DFT results

According to GW (G0W0 from PBE), MgZnO2 [P3m1] has a calculated E_g of 3.5 eV. Measurements on Mg0.5Zn0.5O (alloy) find a band gap of 4.5 eV (film).

According to PBE+D3(BJ), HfSSe [P-3m1] (P-3m1 order with 38% unlike pairs) has an atomic volume of 23 Å3/atom.